compound; system; method; remark; min. Si-N bond distance [angstrom]; length of the longest silicon–nitrogen bond [angstrom]; d(Si–Cl_ads) [angstrom]
pristine β-Si3N4(0001); "surface Si atom (bonded to 3 N, and to Cl of the adsorbate; 0.3 Å below the adsorbate-free surface's top heavy atom; one of 3 alike) beside the adsorbed product of the step HfCl4 → HfCl3* + Cl*, adsorbed at an areal density of 0.67/nm²"; r²SCAN+rVV10; "the surface is metastable, as it has a lower form; the product may have lower forms"; 1.70; 1.72; 2.16